1. orthorhombic Sr2GeS4 in #62: r²SCAN+rVV10 electron effective mass 1.10 m_e
2. LaTeO4F in C2/m: r2SCAN meta-GGA electron effective mass 1.00 m_e
3. monoclinic MgSb2F8 in #12: r²SCAN+rVV10 electron effective mass 1.20 m_e
4. triclinic C8H10Br2CdN6O2 in #2: r²SCAN+rVV10 electron effective mass 8.50 m_e
5. orthorhombic BaCuO2Br in #63: r2SCAN meta-GGA electron effective mass 2.20 m_e
6. triclinic Li2FeW2O8 in #2: r²SCAN+U electron effective mass 7.10 m_e
7. C15H14BrNO in P-1: r²SCAN+rVV10 electron effective mass 4.90 m_e
8. cubic NbFeAs in #216: r2SCAN meta-GGA electron effective mass 0.33 m_e
9. Li2YNpS4 in P2/m: r2SCAN meta-GGA electron effective mass 0.57 m_e
10. triclinic C14H4N4F6 in #2: r²SCAN+rVV10 electron effective mass 7.10 m_e
11. rhombohedral GaCr3HfSe8 in #160: r2SCAN meta-GGA electron effective mass 0.32 m_e
12. C26H24N6O8 in P-1: r²SCAN+rVV10 electron effective mass 5.30 m_e
13. K2PO2N in Cmcm: r2SCAN meta-GGA electron effective mass 0.53 m_e
14. Cs3AmF8 in I4/mmm: r2SCAN meta-GGA electron effective mass 39.00 m_e
15. orthorhombic LaO(NO3) in #54: r²SCAN+rVV10 electron effective mass 11.00 m_e
16. NaGd2CuS4 in Cmcm: r2SCAN meta-GGA electron effective mass 0.78 m_e